{"formula": "gaseous WSF4⁻", "case": "doublet, anion of: tetrafluorosulfidotungsten", "xc": "ωB97X-D3(BJ)", "d(W–S) [angstrom]": 2.131, "tungsten–fluorine distance (centre to ligand) [angstrom]": 1.921, "smallest fluorine–tungsten–fluorine angle [°]": 83, "θ_max(F–W–F) [°]": 141, "F–W–S angle [°]": 110}
{"formula": "Ag", "sg": "Fm3̄m, no. 225", "case": "unsupported (111) film with a thickness of 4.98 nm, made, thickness 21 ML, temperature 300 K, current direction [12̄1]", "xc": "r2SCAN", "remark": "not checked against measurements", "ballistic-limit G/W [G₀/nm]": 53.9, "ballistic conductance per unit area [×10¹⁵ S/m²]": 0.840, "ballistic G/A as a fraction of the bulk value": 0.968, "conductivity relative to bulk at the same constant relaxation time": 0.945}
{"formula": "Cu + Ag system (two neutral atoms in free space)", "case": "lowest-energy electronic solution found, vs. two non-interacting atoms", "xc": "scalar-relativistic PBE0", "remark": "not checked against measurements", "E_int at R = 2.2 Å [eV]": -1.529}
{"formula": "cyclo[C(C(C)(CH₃))CHCHC(CH₂)CHCH]_ad → cyclo[C(C(C)(CH₃))CHCHC(CH)CHCH]_ad + H_ad on the (101̄1) surface of Ru", "xc": "harmonic transition-state theory on RPBE//rev-vdW-DF2", "base-10 logarithm of the forward reaction rate constant in s⁻¹ at 200 °C": 7.9, "base-10 logarithm of the forward reaction rate constant in s⁻¹ at 300 °C": 8.8, "base-10 logarithm of the forward reaction rate constant in s⁻¹ at 400 °C": 9.4, "log₁₀(k_−1/s⁻¹), reverse step, per site with θ = 1 for each reacting adsorbate, T = 300 °C": 8.2}
{"formula": "reaction AlH(Me-amd)* → Al(Me-amd)* + H* on Al/Rh-terminated RhAl(110)", "case": "Me-amd: N,N'-dimethylacetamidinate", "xc": "harmonic transition-state theory on r2SCAN+rVV10//rev-vdW-DF2", "remark": "the same calculation in rev-vdW-DF2 missed its lab check on barriers", "base-10 logarithm of the forward reaction rate constant in s⁻¹ at 200 °C": 12.8, "base-10 logarithm of the forward reaction rate constant in s⁻¹ at 300 °C": 12.9, "base-10 logarithm of the forward reaction rate constant in s⁻¹ at 400 °C": 13.0, "log₁₀(k_−1/s⁻¹), reverse step, per site with θ = 1 for each reacting adsorbate, T = 300 °C": 12.7}
{"formula": "gas-phase dissociative electron attachment e⁻ + SiCl3(acac) → SiCl3 + acac⁻", "case": "acac: acetylacetonato", "xc": "B2GP-PLYP-D3(BJ)//ωB97X-D3(BJ)", "remark": "not checked against measurements", "E_th (thermochemical, 0 K) [eV]": 1.41}
{"formula": "dimerized Si(100)-(2×1) surface saturated with one H atom per dimer atom", "case": "reaction SiH4 → SiH3* + H* (opening one of the surface's Si-Si bonds), 1.18 nm² supercell", "xc": "rev-vdW-DF2//r2SCAN+rVV10", "remark": "r2SCAN+rVV10 missed its lab check on barriers", "surface reaction barrier starting from the adsorbed state [eV]": 2.25, "energy of the transition state with respect to the separated reactants [eV]": 2.05}
{"formula": "hexagonal GaN", "case": "V_Ga-Sc_Ga associate, net magnetization 3 μB (q = 0), 2 μB (q = -1)", "xc": "r2SCAN + one-dimensional multiphonon theory with HSE06 coupling", "remark": "the spin is unsure; from an extrapolated curve; such values missed their lab check badly, and real capture can be far faster", "direct MPE electron capture cross section at 300 K (initial charge 0) [cm²]": 5.4e-24}
{"formula": "interstitial carbon at the commensurate interface between C54-phase TiSi₂(001) and titanium-terminated TiN(111)", "case": "one solute atom per 1.38 nm², matched at 7:19 surface cells, rotated by 4.2°, TiN strained by -3.1% and -3.6%, with a the shortest axis and c the longest", "xc": "PBEsol", "remark": "not checked against measurements; an idealized interface, with no sites tried inside the TiN; the host has moments that may be an artifact; the interface was relaxed in a higher electronic state", "segregation energy at the most stable site, relative to an interstitial site in bulk TiSi₂ (negative = favourable) [eV]": -2.40}
{"formula": "GaAs (F-43m) with Se on 6.25% of the As sites (1.4×10²¹ cm⁻³)", "case": "periodic array of neutral dopants, at the undoped r2SCAN lattice", "xc": "r2SCAN", "remark": "not checked against measurements; rough, as the carriers share unlike valleys", "calculated bandgap shift caused solely by the dopants' lattice strain [eV]": -0.110}
{"formula": "dipolar dissociation (DD) channel e⁻ + TiCl(NH₃) → Cl⁻ + [Ti(NH₃)]⁺ + e⁻ (gas phase)", "xc": "CCSD(T)//ωB97X-D3(BJ)", "remark": "not checked against measurements; a ground state's spin is unsure", "E_th (thermochemical, 0 K) [eV]": 6.61}
{"formula": "Ce-doped anatase TiO₂ (1 Ce replacing Ti per 16 f.u.)", "case": "stress-free, space group C2, the ideal anatase cell's axes a ≤ b, single domain at 0 K and fixed strain", "xc": "LDA", "remark": "the same calculation in r2SCAN+rVV10 missed its lab check; a very soft mode makes the permittivity uncertain along one axis", "average static permittivity ⟨ε_s⟩": 73.6, "static dielectric tensor component ε_aa": 96.2, "total (electronic + ionic) dielectric constant along b": 96.2, "static permittivity parallel to the c axis": 28.5}
{"formula": "Σ13 (510)[001] symmetric tilt grain boundary in fluorite CoSi2", "xc": "RPBE", "remark": "not checked against measurements; may include another fault beside the boundary; a lower structure may exist; may depend on the cell's size", "work of separation [J/m2]": 2.76}
{"formula": "bare TiN(100)", "case": "reaction Ru(tmm)(CO)3 → Ru(tmm)(CO)2* + CO* (Ru(tmm)(CO)3 = tricarbonyl(trimethylenemethane)ruthenium) at a full inhibitor layer of pyrrole (bound by pyrrole → C4H4N* + ½ H2; 3.9 per nm²), less one molecule per cell,, 1.78 nm² cell", "xc": "optB88-vdW//r2SCAN+rVV10", "remark": "not checked against measurements; the inhibitors move aside, over an unknown barrier", "reaction energy from the separated reactants to the adsorbed products [eV]": -0.02}
{"formula": "S in place of one Al atom in the top plane of the Al-terminated RuAl(100) surface", "xc": "BEEF-vdW on rescaled rev-vdW-DF2 geometries", "remark": "the same calculation in rev-vdW-DF2 missed its lab check on pure metals", "E_sub (S from H₂S(g) − H₂(g), Al to Al(s)) [eV]": 0.10, "E_seg (vs. equivalent site 5.8 Å deep, negative when this site is preferred) [eV]": -1.60}
{"formula": "BN", "sg": "F-43m", "case": "interstitial N, charge +1, spin 1, about D2d symmetry, nucleus: B with 4 N at 1.54 to 1.57 Å, 3.6 Å from the atom with the most spin, mean of 8 alike", "xc": "HSE06", "remark": "in a test radical the isotropic part was over 25% off the all-electron value", "a_iso(¹¹B) [MHz]": 2.79, "¹¹B anisotropic hyperfine constant b (A∥ = a + 2b) [MHz]": 0.73}
{"formula": "the reaction SiBrI2* → SiI2* + Br* on Si-terminated hexagonal MoSi2(10-11)", "xc": "optB88-vdW//rev-vdW-DF2", "remark": "the same calculation in rev-vdW-DF2 missed its lab check; the surface itself rearranges", "activation energy (E_a) relative to the adsorbed reactant state [eV]": 0.30}
{"formula": "a free-standing (10-10) film of 12 cation layers cut from α (corundum, R-3c) Al2O3", "case": "indexed on a 4.8 × 4.8 × 13.0 Å cell, with 2 NH3 taken up on each face per 62 Å² cell", "xc": "PBEsol on r2SCAN+rVV10 geometries", "remark": "not checked against measurements", "E_surf (mean of both faces, relative to the crystal and free NH3 at 0 K) [J/m2]": 1.4, "energy relative to bulk corundum (α phase, R3̄c) and isolated NH₃ at 0 K [meV per cation]": 216.2, "energy of adsorption on the initially bare film, per NH₃ (negative when energetically favoured) [eV]": -1.816}
{"formula": "alpha-quartz SiO2", "sg": "P3221", "case": "B on Si's site next to a vacancy of O, net spin 0 μB at charge +1 and 1 μB at charge 0, in a metastable form at charge 0", "xc": "r2SCAN", "remark": "from an extrapolated curve; such values missed their lab check", "reorganisation energy λ for q = 0, starting at the q = +1 equilibrium geometry [eV]": 3.41}
{"formula": "pristine MgO (100) facet", "case": "C atom (bonded to 3 H and Al, and to Mg of the surface) of intact adsorbed AlMe3, coverage = 0.71/nm2", "xc": "r2SCAN ΔSCF on r2SCAN+rVV10 geometries", "remark": "not checked against measurements", "C 1s core-electron binding energy shift (ΔCEBE) relative to C attached to 3 H and Al in an isolated Al(CH3)3 molecule [eV]": -1.69, "initial-state contribution to the C 1s core-level shift relative to C bonded to 3 H and Al in gas-phase AlMe3 [eV]": -0.63, "final-state (screening) part of the C 1s shift (relative to C bonded to 3 H and Al in gaseous AlMe3) [eV]": -1.06}
{"formula": "amorphous InGaZnO4 (cooled at 270 K/ps)", "case": "Zn atom (bonded to 4 O at 1.93 to 2.12 Å), defect-free, quenched sample 7", "xc": "LAK on r2SCAN geometries", "remark": "such values missed their lab check; a learned potential made the glass", "⁶⁷Zn C_Q [MHz]": 27.1}
{"formula": "H-terminated Si(001)-(2×1)", "case": "neutral Te atom on Si's site, 2.36 nm² surface cell", "xc": "rev-vdW-DF2//r2SCAN+rVV10", "remark": "r2SCAN+rVV10 missed its lab check", "segregation energy from the ninth to the top atomic layer, negative if favourable [eV]": -0.77, "segregation energy from the ninth to the second atomic layer, negative if favourable [eV]": -0.37, "E_seg, 9th → 3rd layer, between dimer rows (negative if favorable) [eV]": -0.04, "E_seg(9→4), inter-row site, negative = favourable [eV]": -0.10, "energy of the atom in the fourth layer under a dimer row relative to the ninth layer [eV]": 0.20, "ΔE_seg (L9 → L6), <0 favourable [eV]": 0.01}
{"formula": "gas-phase dissociative electron attachment e⁻ + WMe4 → WMe3 + CH3⁻", "xc": "CCSD(T)//ωB97X-D3(BJ)", "remark": "not checked against measurements", "E_th (thermochemical, 0 K) [eV]": 2.87}
{"formula": "a-SiO₂ on a-InGaZnO₄", "case": "O atom (bonded to 1 H at 1.00 Å, 1 Si at 1.68 Å and 1 Ga at 2.15 Å; bonded to the added H; 0.6 Å into the amorphous InGaZnO4 from the interface) at interstitial H (charge +1; at the interface) in a stack", "xc": "PBEsol ΔSCF on HSE06 geometries", "remark": "atoms' shifts narrowly missed their lab check; one small model of the interface; includes a wider rearrangement of the stack", "E_B(O 1s, with defect) − E_B(O 1s, same atom without defect) [eV]": 1.27, "initial-state contribution to the O 1s core-level shift relative to the same atom without the defect [eV]": 0.56, "final-state relaxation contribution to the O 1s BE shift vs. the same atom with no defect [eV]": 0.71}
{"formula": "Mg₃Hg", "sg": "P6₃/mmc, no. 194", "case": "structure optimized with r2SCAN", "xc": "LAK + Boltzmann transport with a constant relaxation time", "remark": "the same calculation in r2SCAN missed its lab check on Hall coefficients for a constant mean free path; a component's sign depends on the scattering that is assumed", "ordinary Hall coefficient R_0 at 295 K in a weak field parallel to a (negative for electron-like carriers) [×10⁻¹⁰ m³/C]": -4.63, "ordinary Hall coefficient R_0 in the low-field limit (T = 295 K, H ∥ c, negative for electrons) [×10⁻¹⁰ m³/C]": 2.02, "direction-averaged initial slope dρ_H/dB of the ordinary Hall resistivity at 295 K (negative if electron-like) [×10⁻¹⁰ m³/C]": -2.41}
{"formula": "rutile TiO₂ with 2 Ti replaced by Al and 1 oxygen vacancy in a supercell of 8 formula units", "case": "lowest-energy configuration found, (110) film epitaxially strained to MoO₂, space group P1, axes of the ideal rutile cell with a ≤ b", "xc": "PBEsol", "remark": "not checked against measurements", "lattice parameter a [angstrom]": 4.721, "b [angstrom]": 4.730, "unit-cell dimension c [angstrom]": 2.774, "unit-cell volume per formula unit (V/Z) [Å3]": 30.96, "largest departure of a unit-cell angle from 90° [°]": 1.0}
{"formula": "amorphous In2O3", "case": "108 O atoms, defect-free, quenched sample 4", "xc": "r2SCAN", "remark": "such values missed their lab check; a learned potential made the glass", "site-averaged absolute value of C_Q for ¹⁷O (all O sites) [MHz]": 2.94, "average absolute nuclear quadrupole coupling constant (C_Q) of ¹⁷O for the 32 sites with 3-fold metal coordination [MHz]": 4.49, "average absolute nuclear quadrupole coupling constant (C_Q) of ¹⁷O for the 75 sites with 4-fold metal coordination [MHz]": 2.28}
{"formula": "the gas-phase reaction TiCl(NMe2)3 → TiCl(NMe2)2 + NMe2", "xc": "a collision-limit estimate on r2SCAN-D4//PBE0-D3(BJ)", "remark": "not checked against measurements", "upper bound on log10(k∞/s⁻¹) at 200 °C": -15.6, "upper bound on log10(k∞/s⁻¹) at 300 °C": -9.3, "upper bound on log10(k∞/s⁻¹) at 400 °C": -4.9}
{"formula": "gas-phase dissociative ionization e⁻ + Zn(iPr) → Zn⁺ + iPr + 2 e⁻", "xc": "B2GP-PLYP-D3(BJ)//ωB97X-D3(BJ)", "remark": "not checked against measurements", "E_th (thermochemical, 0 K) [eV]": 9.59}
{"formula": "the Li adatom on Al/Li-terminated L12 Al3Li(111)", "case": "top atoms shifted to the lowest form found in the cut's own cell", "xc": "r2SCAN", "remark": "not checked against measurements; this form of the face wouldn't be stable in equilibrium", "hop-rate prefactor across [101̄] (Vineyard, harmonic approximation) [THz]": 9.9, "imaginary frequency of the transition state across [101̄] (absolute value) [THz]": 2.2}
{"formula": "polar orthorhombic (Pca21) HfO2", "case": "clamped to the polar phase's (001) plane at -2% biaxial strain, in its own lowest orientation", "xc": "r2SCAN+rVV10", "remark": "not checked against measurements", "pseudocubic lattice parameter, shortest axis [angstrom]": 4.918, "intermediate-length cell edge in the pseudocubic setting [angstrom]": 5.126, "largest of the three pseudocubic cell lengths [angstrom]": 5.248}
{"formula": "Al", "sg": "Fm3̄m, no. 225", "case": "relaxed (111)[112̄] shear, constant hydrostatic P = 8 GPa, stress and strain measured from the pressurized state", "xc": "r2SCAN", "remark": "past the first instability in r2SCAN", "length of the most stretched Al–Al bond at 17.5% shear strain [angstrom]": 3.018, "length of the most stretched Al–Al bond at 21% shear strain [angstrom]": 3.079, "length of the most stretched Al–Al bond at 24.5% shear strain [angstrom]": 3.137}